{"compound": "In6Te3SeS2", "system": "sheet", "method": "PBE", "calculated electronic band gap [eV]": 1.3}
{"compound": "ferroelectric lithium tantalate(11-20) surface", "space_group": "R3c", "system": "7.8 Å film", "method": "PBE", "calculated electronic band gap [eV]": 3.1, "observed": "bulk LiTaO3 (R3c): band gap 4.7 eV"}
{"compound": "Hf3CN2(10-10) surface", "space_group": "P-3m1", "system": "8.4 Å film", "method": "PBE", "calculated electronic band gap [eV]": 0.0}
{"compound": "zinc silicon nitride", "space_group": "P3m1", "method": "r²SCAN+rVV10", "calculated electronic band gap [eV]": 1.1}
{"compound": "MgBe2B2O6", "space_group": "Pnnm", "method": "HSE06@PBE", "calculated electronic band gap [eV]": 8.1}
{"compound": "ordered HgTe0.25S0.75", "space_group": "P-43m", "method": "PBEsol+D3(BJ)", "calculated electronic band gap [eV]": 0.0}
{"compound": "TaWMo", "system": "(100) film, about 8 Å thick (on the ordered crystal's own axes)", "method": "WC", "calculated electronic band gap [eV]": 0.0}
{"compound": "ordered PtPdSe3Te0.5S0.5", "space_group": "P1", "method": "rev-vdW-DF2", "calculated electronic band gap [eV]": 0.2}
{"compound": "GeSiO4", "space_group": "Cmmm", "system": "(100) surface, 12.3 Å film", "method": "rSCAN", "calculated electronic band gap [eV]": 3.2}
{"compound": "ordered Sn0.5Ge0.5Se0.5Te0.5(11-20) surface", "space_group": "R3m", "system": "4.2 Å film", "method": "r²SCAN+rVV10", "calculated electronic band gap [eV]": 0.9}
{"compound": "HfZrGeTiO8", "space_group": "P2", "method": "PBEsol", "calculated electronic band gap [eV]": 3.1}
{"compound": "ordered InAs0.5P0.5", "space_group": "P-4m2", "method": "WC", "calculated electronic band gap [eV]": 0.0}